Simulation summary

r2SCAN meta-GGA predicts that AlPt<sub>5</sub> (P-62m, no. 189) has a density of 18.45 g/cm³, an energy above competing phases of 101 meV/atom, a cohesive energy of 5.73 eV/atom and a states at Fermi level of 0.79 per eV per atom.

r2SCANh gives RuSnIn<sub>14</sub>La<sub>16</sub>O<sub>48</sub> (P-1, no. 2) a density of 7.21 g/cm³.

r2SCAN meta-GGA predicts that Th<sub>5</sub>La<sub>5</sub>Sr<sub>2</sub>O<sub>18</sub>I<sub>3</sub> (Cmcm, no. 63) has a density of 6.49 g/cm³, an energy above competing phases of 79 meV/atom and a cohesive energy of 6.87 eV/atom.

r2SCAN+rVV10 predicts that LaC<sub>9</sub> (P6/mmm, no. 191) has a density of 3.63 g/cm³, an energy above competing phases of 37 meV/atom, a cohesive energy of 7.44 eV/atom and a states at Fermi level of 0.17 per eV per atom.

r2SCAN meta-GGA predicts that MgNaN (P4/nmm, no. 129) has a density of 2.51 g/cm³ and a cohesive energy of 2.97 eV/atom.

r2SCAN+rVV10 gives Bi<sub>2</sub>InNaRb<sub>2</sub> (Ibam, no. 72) a density of 5.31 g/cm³, an energy above competing phases of -62 meV/atom and a cohesive energy of 2.28 eV/atom.

r2SCAN meta-GGA gives Cd<sub>2</sub>Rh<sub>5</sub>SiB<sub>2</sub> (Pmmm, no. 47) a density of 9.88 g/cm³, an energy above competing phases of 123 meV/atom, a cohesive energy of 5.01 eV/atom and a states at Fermi level of 0.39 per eV per atom.

r2SCAN meta-GGA predicts that Al<sub>2</sub>N (R3m, no. 160) has a density of 2.92 g/cm³, a cohesive energy of 4.99 eV/atom and a states at Fermi level of 0.118 per eV per atom.

r2SCAN+rVV10 predicts that Ir<sub>2</sub>CsB<sub>2</sub> (I4/mmm, no. 139) has a density of 8.82 g/cm³, an energy above competing phases of -72 meV/atom, a cohesive energy of 5.97 eV/atom and a states at Fermi level of 0.27 per eV per atom.

r2SCAN+rVV10 predicts that InSbTe<sub>3</sub> (Pnma, no. 62) has a density of 6.16 g/cm³, an energy above competing phases of 35 meV/atom and a cohesive energy of 2.83 eV/atom.

r2SCAN meta-GGA predicts that AgBa<sub>2</sub>LiTe<sub>2</sub>F<sub>2</sub> (Pccm, no. 49) has a density of 5.68 g/cm³, an energy above competing phases of 24 meV/atom and a cohesive energy of 4.25 eV/atom.

r2SCAN meta-GGA gives Pt<sub>12</sub>MgTm<sub>3</sub> (P4/mmm, no. 123) a density of 18.28 g/cm³, an energy above competing phases of 6 meV/atom and a states at Fermi level of 0.75 per eV per atom.

r2SCAN meta-GGA predicts that Zr<sub>8</sub>Hg<sub>4</sub>N<sub>7</sub> (P-3m1, no. 164) has a density of 9.66 g/cm³, a cohesive energy of 5.71 eV/atom and a states at Fermi level of 0.275 per eV per atom.

r2SCAN meta-GGA predicts that CaO (quicklime) (no spin) has a density of 3.38 g/cm³ and a cohesive energy of 5.68 eV/atom. In experiments on CaO (Fm-3m), the cohesive energy is 5.5 eV per atom (from formation heats). In experiments on CaO (lime, cubic, Fm-3m), the density is 3.3 g/cm³.

r2SCAN+rVV10 predicts that Mo<sub>6</sub>MgCaS<sub>8</sub> (P1, no. 1) has a density of 5.02 g/cm³, an energy above competing phases of 3 meV/atom and a cohesive energy of 5.13 eV/atom.

r2SCAN meta-GGA gives Bi<sub>2</sub>Zr<sub>3</sub>N<sub>2</sub> (P-3m1, no. 164) a density of 8.89 g/cm³, a cohesive energy of 5.64 eV/atom and a states at Fermi level of 0.349 per eV per atom.

r2SCAN meta-GGA gives Fe<sub>3</sub>CrAs<sub>4</sub> (P-42m, no. 111) a density of 5.06 g/cm³, an energy above competing phases of 292 meV/atom, a cohesive energy of 3.51 eV/atom and a states at Fermi level of 0.15 per eV per atom.

r2SCAN meta-GGA gives Ba<sub>8</sub>Sr<sub>7</sub>PbO<sub>32</sub> (P1, no. 1) a density of 5.31 g/cm³, an energy above competing phases of 51 meV/atom and a cohesive energy of 4.54 eV/atom.

r2SCAN meta-GGA predicts that CaF2-type Ga<sub>2</sub>Pt has a density of 10.63 g/cm³, a cohesive energy of 4.42 eV/atom and a states at Fermi level of 0.356 per eV per atom.

r2SCAN meta-GGA gives Al<sub>2</sub>B<sub>7</sub>C<sub>8</sub>N<sub>3</sub> (Amm2, no. 38) a density of 2.06 g/cm³ and a cohesive energy of 6.61 eV/atom.

r2SCAN meta-GGA gives Bi<sub>24</sub>O<sub>39</sub>B<sub>2</sub> (R3, no. 146) a density of 9.05 g/cm³, an energy above competing phases of 18 meV/atom and a cohesive energy of 4.11 eV/atom.

r2SCAN meta-GGA gives NiK<sub>2</sub>As<sub>2</sub> (Cmcm, no. 63) a density of 3.74 g/cm³, a cohesive energy of 2.77 eV/atom and a states at Fermi level of 0.428 per eV per atom.

r2SCAN+rVV10 gives HfCdCsPSe<sub>2</sub> (Cmcm, no. 63) a density of 6.13 g/cm³, an energy above competing phases of 156 meV/atom and a cohesive energy of 4.04 eV/atom.

r2SCAN meta-GGA predicts that ZnSi<sub>3</sub>C<sub>2</sub>N<sub>2</sub> (P-4m2, no. 115) has a density of 4.08 g/cm³, an energy above competing phases of 104 meV/atom and a cohesive energy of 5.61 eV/atom.

r2SCAN meta-GGA predicts that Ag4TiNb3O12 (R3c) has a density of 6.57 g/cm³, an energy above competing phases of 59 meV/atom, a cohesive energy of 5.50 eV/atom and a states at Fermi level of 0.27 per eV per atom.

r2SCAN meta-GGA gives TcMo<sub>7</sub>Ge<sub>8</sub>Si<sub>8</sub> (I4mm, no. 107) a density of 7.70 g/cm³, an energy above competing phases of 54 meV/atom, a cohesive energy of 5.02 eV/atom and a states at Fermi level of 0.19 per eV per atom.

r2SCAN meta-GGA gives Hf<sub>5</sub>MgN<sub>6</sub> (C2/m, no. 12) a density of 12.17 g/cm³, an energy above competing phases of 22 meV/atom, a cohesive energy of 7.02 eV/atom and a states at Fermi level of 0.23 per eV per atom.

r2SCAN meta-GGA gives MnTi<sub>3</sub>Sb<sub>2</sub> (P4/nmm, no. 129) a density of 6.38 g/cm³, an energy above competing phases of 34 meV/atom, a cohesive energy of 4.18 eV/atom and a states at Fermi level of 0.61 per eV per atom.

r2SCAN+D4 gives Ge<sub>2</sub>P<sub>2</sub>Se<sub>6</sub> (P2<sub>1</sub>/c, no. 14) a density of 4.41 g/cm³ and an energy above competing phases of 54 meV/atom. Experiment gives Ge2P2Se6 (amorphous) a density of 3.9 g/cm³ (glass).

r2SCAN+rVV10 gives SnMgAg<sub>2</sub>Se<sub>4</sub> (I-4, no. 82) a density of 5.19 g/cm³, an energy above competing phases of 19 meV/atom and a cohesive energy of 3.37 eV/atom.

DFT-LDA predicts that SnInCuNiZr<sub>2</sub> (R3m, no. 160) has a density of 8.07 g/cm³ and an energy above competing phases of 21 meV/atom.

r2SCAN+rVV10 gives 4Ha-niobium diselenide a density of 6.20 g/cm³, an energy above competing phases of -47 meV/atom, a cohesive energy of 5.07 eV/atom and a states at Fermi level of 0.34 per eV per atom. In the lab, it shows a density of 6.28 g/cm³ (layered hexagonal).